Crystal & Space group & Functional & Bulk resistivity times mean free path along the axis where the product is largest [×10⁻¹⁶ Ω m²] \\
\hline
CuPdO2 & Pmmm & r²SCAN+U & 90.7 \\